Simulation summary

[PET-MAD scaled to r²SCAN, in a cluster expansion on structures that the potential relaxed and DFT didn't] Pd-Au-Sn compound PdAuSn2 in #164, pair: Au Pd: order–disorder transition temperature from an MLIP-based cluster expansion scaled to DFT = 490 K, onset temperature of the fully disordered phase (DFT-scaled ML-potential cluster expansion) = 510 K, antisite fraction at 1000 K (MLIP cluster expansion scaled to DFT) = 50 %, ordering energy ΔE_ord (CE of a machine-learned interatomic potential, with scaling to DFT) = 15 meV per atom
[PET-OMATPES scaled to r²SCAN, in a cluster expansion on structures that the potential relaxed and DFT didn't] Zr2CoSi2 in C2/m, pair: Co Si (remark: or higher): order–disorder transition temperature from an MLIP-based cluster expansion scaled to DFT = 4000 K, onset temperature of the fully disordered phase (DFT-scaled ML-potential cluster expansion) = 4000 K